Simulation summary

Compound, Symmetry, Case, Functional, Remark, Result
4H-silicon carbide, -, "substitutional Mn impurity at the C site, 4H phase, quasicubic C site, +2 charge state, spin moment 3 μB, Mn displaced into an interstitial–vacancy-like configuration, without scattering by free carriers, direction-averaged", PBEsol (partly with r2SCAN force constants) + T-matrix and Boltzmann transport, "the same calculation in r2SCAN missed its lab check on dopants that give free carriers; the defect's scattering is probably a little low; leaves out scattering by the defect's spin or reorientation; from a small supercell, whose images affect the defect strongly", number density of defects degrading the 300 K lattice thermal conductivity by 10% 1.7e+18 per cm³; number density of defects degrading the 300 K lattice thermal conductivity by 50% 2.7e+19 per cm³
wurtzite beryllium oxide, -, "substitutional N impurity at the O site, defects of charge -1, no scattering by free electrons or holes, mean over crystal directions", PBEsol (partly with r2SCAN force constants) + T-matrix and Boltzmann transport, the same calculation in r2SCAN missed its lab check on dopants that give free carriers; the defect's scattering is probably a little low; the change in the bonds probably reaches beyond the atoms calculated, number density of defects degrading the 300 K lattice thermal conductivity by 10% 6.7e+19 per cm³
indium gallium zinc oxide (ZnInGaO4), R3m, "Zn vacancy, ordered host, defect charge -2, carrier scattering of phonons omitted, direction-averaged", HSE06 (partly with r2SCAN force constants) + T-matrix and Boltzmann transport, "the same calculation in r2SCAN missed its lab check on dopants that give free carriers; the defect's scattering is probably a little low; the real, disordered material conducts heat much less well; a lower structure may have been missed; this charge state may not be the stable one", number density of defects degrading the 300 K lattice thermal conductivity by 10% 2.6e+19 per cm³; number density of defects degrading the 300 K lattice thermal conductivity by 50% 4.6e+20 per cm³
wurtzite zinc oxide, P6_3mc, "substitutional Bi impurity at the Zn site, defects of charge +1, no scattering by free electrons or holes, mean over crystal directions", r2SCAN + T-matrix and Boltzmann transport, this method missed its lab check on dopants that give free carriers; the defect's scattering is probably a little low, number density of defects degrading the 300 K lattice thermal conductivity by 10% 4.2e+18 per cm³; number density of defects degrading the 300 K lattice thermal conductivity by 50% 9.4e+19 per cm³
diamond cubic silicon, -, "substitutional Co, uncharged, spin magnetic moment 1 μB", r2SCAN + T-matrix and Boltzmann transport, "this method missed its lab check; leaves out scattering by the defect's spin or reorientation; rough, as its electronic state depends on the k-points", number density of defects degrading the 300 K lattice thermal conductivity by 10% 6.9e+17 per cm³; number density of defects degrading the 300 K lattice thermal conductivity by 50% 2.2e+19 per cm³
β-Ga2O3, C2/m, "Pt on Ga's site, octahedral Ga site, charge +1, no free-carrier scattering, averaged over directions", PBEsol (partly with r2SCAN force constants) + T-matrix and Boltzmann transport, the same calculation in r2SCAN missed its lab check on dopants that give free carriers; the defect's scattering is probably a little low, number density of defects degrading the 300 K lattice thermal conductivity by 10% 9.1e+19 per cm³
cubic BAs, F-43m, "P on As's site, neutral", PBEsol (partly with r2SCAN force constants) + T-matrix and Boltzmann transport, the same calculation in r2SCAN missed its lab check, number density of defects degrading the 300 K lattice thermal conductivity by 10% 1.2e+18 per cm³; number density of defects degrading the 300 K lattice thermal conductivity by 50% 1.4e+19 per cm³
diamond (carbon), -, "substitutional In, charge state -1, free-carrier scattering neglected", r2SCAN + T-matrix and Boltzmann transport, this method missed its lab check on dopants that give free carriers, number density of defects degrading the 300 K lattice thermal conductivity by 10% 1.2e+18 per cm³; number density of defects degrading the 300 K lattice thermal conductivity by 50% 1.8e+19 per cm³
rutile tin dioxide, -, "H interstitial defect, defects of charge +1, no scattering by free electrons or holes, mean over crystal directions", PBEsol (partly with r2SCAN force constants) + T-matrix and Boltzmann transport, the same calculation in r2SCAN missed its lab check on dopants that give free carriers; the defect's scattering is probably a little low, number density of defects degrading the 300 K lattice thermal conductivity by 10% 8e+19 per cm³
wurtzite aluminum nitride, P6_3mc, "substitutional Cd impurity at the Al site, defects of charge -1, no scattering by free electrons or holes, mean over crystal directions", HSE06 (partly with r2SCAN force constants) + T-matrix and Boltzmann transport, "the same calculation in r2SCAN missed its lab check on dopants that give free carriers; the defect's scattering is probably a little low; from a small supercell, whose images affect the defect strongly", number density of defects degrading the 300 K lattice thermal conductivity by 10% 2.3e+18 per cm³; number density of defects degrading the 300 K lattice thermal conductivity by 50% 5.3e+19 per cm³
zinc-blende Ge0.5Si0.5, F-43m, "substitutional N impurity at the Ge site, ordered structure, neutral defect with 1 unpaired electron, N relaxed off-site", r2SCAN + T-matrix and Boltzmann transport, "this method missed its lab check; leaves out scattering by the defect's spin or reorientation; the real, disordered material conducts heat much less well", number density of defects degrading the 300 K lattice thermal conductivity by 10% 3.9e+18 per cm³; number density of defects degrading the 300 K lattice thermal conductivity by 50% 4.7e+19 per cm³
alpha-germanium, -, "Si interstitial defect, charge state +2, free-carrier scattering neglected", HSE06 (partly with r2SCAN force constants) + T-matrix and Boltzmann transport, "the same calculation in r2SCAN missed its lab check on dopants that give free carriers; from a small supercell, whose images affect the defect strongly", number density of defects degrading the 300 K lattice thermal conductivity by 10% 1.6e+19 per cm³; number density of defects degrading the 300 K lattice thermal conductivity by 50% 4.4e+20 per cm³